Computed values

MgTl$_{3}$ (Pm-3m) | linear response in PBEsol | electron-phonon coupling constant λ 1.17
Sc$_{2}$SnI$_{2}$ (R-3m) | linear response in PBEsol | electron-phonon coupling constant λ 0.19
ThIrP (P3m1) | linear response in PBEsol | electron-phonon coupling constant λ 0.50
ReRh2 (Cmcm) | linear response in PBEsol | electron-phonon coupling constant λ 0.35
Hf$_{2}$NH (P3m1) | linear response in PBEsol | electron-phonon coupling constant λ 0.21
YGe (Pnma) | linear response in PBEsol | electron-phonon coupling constant λ 0.27
TiP-type HfP | linear response in PBEsol | electron-phonon coupling constant λ 0.21
LaCd$_{3}$ (Fm-3m) | linear response in r2SCAN | electron-phonon coupling constant λ 0.44
ZrReTc (Imma) | linear response in r2SCAN | electron-phonon coupling constant λ 1.47
LaThSb$_{2}$ (R-3m) | linear response in PBEsol | electron-phonon coupling constant λ 0.22
Ti$_{2}$Ru (I4/mmm) | linear response in PBEsol | electron-phonon coupling constant λ 0.40
Y$_{2}$C$_{2}$HBr (Cm) | linear response in r2SCAN | electron-phonon coupling constant λ 0.81
Rh$_{3}$Be$_{2}$ (I4/mmm) | linear response in r2SCAN | electron-phonon coupling constant λ 0.51
Sr$_{7}$Mg (P4/mmm) | linear response in PBEsol | electron-phonon coupling constant λ 0.26
SrTaN$_{2}$ (P6$_{3}$/mmc) | linear response in PBEsol | electron-phonon coupling constant λ 0.80
Cu3Tl2Al8Pb2 (I4/mmm) | linear response in r2SCAN | electron-phonon coupling constant λ 0.72
BaGaSi (P6$_{3}$/mmc) | linear response in PBEsol | electron-phonon coupling constant λ 1.13
LaRuGeO (P4/nmm) | linear response in PBEsol | electron-phonon coupling constant λ 0.60
Ba2AlGeSi2 (P-6m2) | linear response in PBEsol | electron-phonon coupling constant λ 0.85
Li$_{4}$Pb$_{7}$ (Immm) | linear response in PBEsol | electron-phonon coupling constant λ 0.74
ErNb$_{3}$C$_{4}$ (R-3m) | linear response in r2SCAN | electron-phonon coupling constant λ 1.18
YMgPd2As2 (P63/mmc) | linear response in PBEsol | electron-phonon coupling constant λ 0.77
Hf4CN3 (Pm-3m) | linear response in PBEsol | electron-phonon coupling constant λ 0.55
WRe$_{2}$B (Cmcm) | linear response in PBEsol | electron-phonon coupling constant λ 0.46
Lu2Rh3Ge (R-3m) | linear response in PBEsol | electron-phonon coupling constant λ 0.53
Ca$_{2}$CuH$_{6}$ (I4/mmm) | linear response in r2SCAN | electron-phonon coupling constant λ 0.66
Ra$_{2}$Pt (P6$_{3}$mc) | linear response in PBEsol | electron-phonon coupling constant λ 0.14
Th$_{2}$CH$_{3}$ (P-3m1) | linear response in r2SCAN | electron-phonon coupling constant λ 1.06
LuGa2 (Imma) | linear response in PBEsol | electron-phonon coupling constant λ 0.40
LiSn2P2 (R-3m) | linear response in PBEsol | electron-phonon coupling constant λ 0.59
Th2Tc3Ga (Cmcm) | linear response in PBEsol | electron-phonon coupling constant λ 0.89
NaIn$_{2}$Sn (P4/mmm) | linear response in PBEsol | electron-phonon coupling constant λ 0.72